DFT results

vdW-DF3-opt2 gives Cu$_{2}$O (dicopper oxide) (#63) a total energy with respect to the Pn$\bar{3}$m structure of 97.71 meV/atom.